2H-carborundum (space group P6_3mc), wurtzite input cell by PET-OMAD-S (machine-learned potential) -> energy relative to the P3m1 structure 4.63 meV/atom